Relaxed structures from a DFT study of these cases:
- a Se vacancy with added O near the interface of amorphous Al2O3 on monolayer WSe2
- a Se vacancy near the interface of amorphous Al2O3 on monolayer WSe2

They can include metastable forms and reference structures, such as a clean host or a free molecule. Learned potentials proposed many of the starting structures, and made any amorphous part.

A periodic cell (Al64H8O101Se31W16, charge +1, net moment 1 μB), relaxed in HSE06+D3(BJ):
220
Lattice="13.1978 0 0 0 11.4296 0 0 0 19.3007" pbc="T T T"
Se 10.317 0.662 1.44
Se 7.028 0.647 1.634
Se 3.725 0.652 1.649
Se 2.064 3.507 1.648
Se 3.72 6.347 1.634
Se 2.064 9.213 1.646
Se 5.367 9.221 1.635
Se 8.664 9.237 1.618
Se 11.971 9.242 1.632
Se 0.421 0.628 1.651
Se 5.371 3.503 1.652
Se 8.681 3.508 1.661
Se 11.935 3.532 1.698
Se 0.398 6.352 1.659
Se 7.03 6.355 1.651
Se 10.308 6.373 1.679
W 8.765 11.179 3.222
W 11.86 11.192 3.234
W 10.312 2.435 3.255
W 0.41 2.546 3.298
W 7.033 2.55 3.299
W 3.712 2.556 3.306
W 2.067 5.41 3.3
W 5.373 5.409 3.301
W 8.672 5.404 3.321
W 11.946 5.426 3.334
W 0.401 8.262 3.293
W 3.719 8.251 3.282
W 7.024 8.282 3.283
W 10.318 8.296 3.285
W 2.078 11.125 3.296
W 5.384 11.124 3.294
O 10.316 0.642 4.251
Se 0.362 0.635 4.902
Se 7.097 0.635 4.92
Se 8.706 3.446 4.949
Se 11.921 3.447 4.943
Se 3.719 6.355 4.95
Se 7.021 6.377 4.95
Se 2.072 9.204 4.922
Se 5.367 9.215 4.931
Se 8.688 9.288 4.905
Se 11.937 9.297 4.916
Se 3.73 0.65 4.954
Se 2.058 3.507 4.958
Se 5.377 3.501 4.954
Se 0.413 6.36 4.963
Se 10.306 6.4 4.96
H 1.5 8.239 7.171
H 1.745 11.339 7.226
H 9.59 6.335 7.515
O 12.352 0.67 7.7
H 7.481 8.542 7.784
O 7.01 9.389 7.801
O 9.764 10.333 7.774
O 1.527 10.61 7.818
O 1.453 2.204 7.901
O 9.506 5.495 7.961
O 1.397 7.717 7.976
Al 10.667 0.448 8.139
O 4.279 7.552 8.097
O 9.152 1.204 8.21
O 6.926 6.179 8.155
O 6.663 0.484 8.301
O 7.127 3.442 8.319
O 12.061 6.123 8.325
O 12.208 9.055 8.333
O 4.341 1.982 8.388
O 11.763 3.357 8.359
Al 8.079 10.928 8.381
Al 13.023 2.24 8.464
O 4.451 4.775 8.514
Al 5.36 8.983 8.496
O 4.268 10.352 8.597
Al 13.051 10.651 8.619
Al 5.433 3.341 8.708
Al 12.939 7.475 8.722
Al 10.988 4.835 8.847
Al 7.993 5.01 8.833
Al 5.417 6.354 8.898
Al 5.104 0.46 8.982
Al 2.791 7.389 9.03
Al 10.633 9.487 9.049
Al 2.67 2.057 9.07
Al 8.319 2.398 9.114
Al 2.501 10.335 9.379
O 9.375 3.756 9.547
O 11.409 11.073 9.669
O 2.342 5.903 9.82
O 5.959 8.058 9.829
O 9.835 8.251 9.888
O 2.768 0.532 10.015
O 0.782 10.142 10.037
O 8.437 10.524 10.107
O 0.008 1.777 10.223
Al 3.639 4.67 10.162
O 2.946 8.725 10.206
O 2.514 3.246 10.396
O 5.34 3.412 10.521
O 0.172 7.472 10.47
O 7.789 1.771 10.635
O 4.949 5.943 10.638
O 5.156 0.661 10.722
O 7.647 5.059 10.665
O 10.705 5.555 10.658
Al 1.065 6.021 11.111
Al 8.61 9.008 11.132
Al 12.016 0.776 11.171
Al 9.29 4.489 11.245
O 0.12 4.499 11.26
Al 10.763 7.299 11.293
Al 8.618 0.326 11.447
Al 0.043 9.253 11.386
Al 6.197 1.846 11.533
Al 0.962 2.838 11.497
Al 5.816 7.72 11.507
Al 6.06 4.783 11.575
Al 3.582 0.644 11.658
O 10.298 0.979 11.657
O 11.522 8.902 11.713
O 9.15 7.499 11.983
Al 3.055 8.706 11.997
O 6.976 8.973 12.015
O 10.497 3.523 12.165
Al 11.787 4.762 12.176
O 12.693 10.877 12.249
O 3.663 10.397 12.391
O 7.122 0.471 12.546
O 1.934 1.052 12.529
O 2.104 6.239 12.454
O 1.375 8.903 12.543
O 9.144 10.14 12.488
O 12.624 1.892 12.635
O 6.657 3.318 12.626
O 6.498 6.403 12.621
O 4.447 7.838 12.628
O 11.741 6.514 12.655
O 4.372 1.925 12.782
O 1.866 3.499 13.046
O 4.589 4.805 13.015
O 8.793 5.147 13.109
Al 10.903 10.055 13.072
Al 10.649 1.972 13.225
Al 8.156 6.787 13.15
Al 0.389 0.555 13.466
Al 7.441 9.704 13.598
Al 2.713 5.153 13.692
O 8.793 2.247 13.78
Al 7.994 3.801 13.846
O 12.293 4.326 13.824
Al 5.072 6.505 13.792
Al 2.81 2.008 13.869
Al 5.262 3.25 13.899
O 10.88 0.136 14.045
Al 7.568 1.048 14.125
Al 4.023 10.43 14.115
Al 11.887 7.125 14.279
O 7.962 8.081 14.337
Al 1.257 9.03 14.278
Al 0.564 3.603 14.355
O 11.059 8.745 14.369
O 5.656 10.018 14.597
O 0.573 10.606 14.694
O 3.405 0.51 14.84
O 1.013 1.913 14.834
O 6.63 4.352 14.835
O 3.644 6.237 14.818
O 2.957 9.156 14.824
O 8 10.929 14.783
O 6.208 1.858 14.912
O 3.733 3.247 14.934
O 0.293 7.704 14.929
O 11.062 2.372 14.979
O 1.488 4.959 15.012
Al 11.299 4.115 15.319
O 5.931 6.99 15.433
O 11.195 6.003 15.466
Al 10.72 0.703 15.727
O 9.528 4.239 15.948
Al 7.652 7.694 16.075
Al 10.653 9.001 16.108
O 12.902 3.661 16.239
Al 4.485 6.485 16.325
O 9.06 1.258 16.43
Al 5.857 10.216 16.369
O 12.327 0.571 16.537
Al 6.718 4.762 16.529
O 9.498 7.763 16.511
O 10.01 10.528 16.528
Al 0.284 10.629 16.515
Al 8.324 10.974 16.528
Al 3.3 0.585 16.607
Al 0.353 1.897 16.616
Al 3.12 9.021 16.634
Al 6.17 1.829 16.682
Al 3.717 3.55 16.691
Al 0.988 4.884 16.688
Al 9.755 5.993 16.663
Al 0.274 7.868 16.746
O 7.26 9.276 16.806
O 7.863 6.037 16.865
O 12.243 9.131 16.876
O 4.157 10.451 16.934
Al 9.065 2.884 17.018
O 4.948 4.854 16.972
O 1.434 9.23 16.984
O 6.682 0.215 17.067
O 1.597 0.568 17.053
O 4.417 1.933 17.14
O 7.244 3.166 17.237
O 3.835 7.666 17.334
O 2.151 3.753 17.361
O 0.463 6.333 17.45
O 10.615 5.575 18.146
H 11.536 5.858 18.139
O 10.301 2.949 18.258
O 12.924 2.236 18.395
H 11.944 2.462 18.371
H 10.495 3.907 18.393
H 0.183 2.933 18.877
